Calculated properties

| compound | system | functional | adsorption energy of whole NH3 in r2SCAN [eV] |
|---|---|---|---|
| CaCu5-type SrCu$_5$ | (0001) facet | r2SCAN | -0.62 |